Calculations on a Si vacancy near the interface of Si4O5N2 on Si(001) (7.7 Å into the Si from interface 1, at a site bonded to 4 Si) with HSE06 hybrid DFT (remark: one site in one model; one charge is only metastable; a nearby site is lower; a lower state of another sort isn't counted; this method missed its lab check) yield an ε(+2/+1) − E_VBM, Si of -0.18 eV, an Ec − E(+2/+1), Si of 1.30 eV, an E(+2/+1) − EV, with EV of amorphous Si4O5N2 of 2.34 eV and a CTL (+2/+1) depth below the a-Si4O5N2 CBM of 3.66 eV.
With PBEsol on HSE06 geometries, we obtain for the Mg_{Si}-Si_{C} complex in 4H-carborundum (P6_3mc, No. 186) (4H polytype, charge +3, spin 1/2, on the quasi-cubic site of C and the quasi-cubic site of Si, about Cs symmetry, nucleus: C with 4 Si at 1.83 to 1.89 Å, 1.83 Å from the atom with the most spin, mean of 2 alike) a ¹³C Fermi contact term a of 9.54 MHz, a dipolar ¹³C hyperfine coupling constant T (A∥ = a_iso + 2T) of 4.61 MHz and a net spin within the atom's Voronoi cell of 0.046 electrons.
With DD-PBE0 on HSE06 geometries, we obtain for Fe on Ga's site next to Si on Ga's site in wurtzite GaN (P63mc) (charge +1, spin 5/2, about C1 symmetry, nucleus: Ga with 4 N at 1.94 to 1.96 Å, 3.2 Å from the atom with the most spin) (remark: the sign means little, as η is near 1) a CQ(⁶⁹Ga) of 3.20 MHz.
Calculations on the band of the Si-O stretch of OH bonded to Si (mixed with the motion of the slab's own bonds; bend of OH bonded to Si; the higher in wavenumber of 2 such; 2 modes per cell) at the reacting site before the step O-MoCl4* + SiH4 → O-MoHCl3* + SiH3Cl (earlier: MoCl5 binds at O-H and loses Cl as HCl) on alpha-cristobalite SiO2 (101) surface carrying 4.9 × 10¹⁴ single silanols/cm² (1.6 nm² cell) with r2SCAN+rVV10 (remark: not checked against measurements) yield a per-cell infrared absorption intensity for light polarized normal to the surface of 170 km/mol.
Calculations on RuF5 adsorbed on Ru/Si-terminated CsCl-type RuSi(110) precovered with 7.2 CH3 per nm² (0.97 nm² cell) with RPBE//rev-vdW-DF2 (remark: the same calculation in rev-vdW-DF2 missed its lab check on clean surfaces; the surface itself rearranges; the layer rearranges into a higher form than its reference, and a lower one may exist) yield an adsorption energy ΔE_ads (exothermic negative) of -0.14 eV.
Calculations on Si(OEt)4 adsorbed on bare Ti(0001) (coverage 0.84 per nm², intact) with r2SCAN+rVV10 (remark: the slab's magnetism is unchecked; the slab's magnetism is probably much exaggerated; at best metastable, as a reacted form is lower in r2SCAN+rVV10) yield a shortest bond length between an O atom of the adsorbate and an Ti atom of the surface of 2.08 Å, a largest change in Si–O bond distance upon adsorption of 0.103 Å and a largest change in C–O bond distance upon adsorption of 0.028 Å.
With DD-r2SCAN, we obtain for Sn_{Zn} in zinc monoselenide (ZnSe) (net spin 0 μB at charge +2 and 1 μB at charge +1) (remark: such values missed their lab check) a vertical optical emission energy, conduction band to defect, charge +2 before capture of 0.89 eV, an E_abs for electron photoemission to the conduction band from q = +1 (vertical) of 2.00 eV, a vertical transition energy for radiative hole capture, initial charge state +1 of 0.81 eV and a vertical optical transition energy for hole ionization at q = +2 of 1.92 eV.
Calculations on Ar_{i} in ordered AlSb0.75As0.25 (P-43m, No. 215) (an ordered alloy, with the pure elements as reservoirs) with rev-vdW-DF2 with HSE06 band edges (remark: a lower state may be missing; not checked against measurements) yield an energy of defect formation with the Fermi level at the gap centre of 3.05 eV and a thermodynamically stable charge state at EF = E_VBM + Eg/2 of 0.00 e.